Simulation summary

[DFT-PBEsol] α-cristobalite SiO2(101) surface with 4.9 single silanol groups per nm², band of the symmetric N-H stretch of NH2 bonded to N and Ru (one mode per cell) at the reacting site after the step O-Ru(EtCp)* + N2H4 → O-Ru(NHNH2)* + EtCpH (earlier: Ru(EtCp)(dmpd) binds at O-H and loses dmpd as Hdmpd; dmpd = 2,4-dimethylpentadienyl), 1.6 nm² surface cell (remark: the product may have lower forms): mean length of the stretching bonds = 1.029 Å
[DFT-PBEsol] β-Si3N4(0001) with 6.0 NH2 and 6.0 NH per nm², band of the N-H stretch of weakly hydrogen-bonded NH bonded to two Si (one mode per cell) at the reacting site after the step N-H* + HfCl4 → N-HfCl3* + HCl, 1.5 nm² cell (remark: the product may have lower forms): mean length of the stretching bonds = 1.026 Å
[rev-vdW-DF2] pristine Ru(0001), band of the antisymmetric C-H stretch of CH2 bonded to C and three Ru (one mode per cell) at the reacting site after the step ZnEt2 → ZnEt* + Et*, 1.0 nm² surface cell (remark: the product may have lower forms): mean length of the stretching bonds = 1.164 Å
[r2SCAN+rVV10] hydroxylated m-HfO2(-111) with 2.3 terminal and 2.3 bridging OH groups per nm², band of the antisymmetric Hf-O stretch of O bonded to three Hf and Mo (mixed with the Hf-O stretch of OH bonded to two Hf; the higher in wavenumber of 2 such; one mode per cell) at the reacting site after the step O-H* + MoF6 → O-MoF5* + HF, 1.3 nm² surface cell (remark: other bonds also changed, which the equation doesn't show; the product may have lower forms): mean length of the stretching bonds = 2.231 Å, Cartesian force constant between the bond's two atoms (along the bond) = 2.2 eV/Å²
[r2SCAN+rVV10] H-terminated Si(100)-(2×1) (one H per dimer atom), band of the symmetric C-H stretch of CH3 bonded to C (4 modes per cell) at the reacting site after the step Si-H* + Ir(acac)3 → Si-Ir(acac)2* + Hacac, 1.2 nm² surface cell (remark: the product may have lower forms): mean length of the stretching bonds = 1.093 Å, Cartesian force constant between the bond's two atoms (along the bond) = 29.8 eV/Å²
[rev-vdW-DF2] pristine Mo(110), band of the symmetric Mo-N stretch of NH2 bonded to two Mo (one mode per cell) at the reacting site before the step NH2* → NH* + H* (earlier: NH2 is adsorbed alone), 1.1 nm² surface cell: mean length of the stretching bonds = 2.175 Å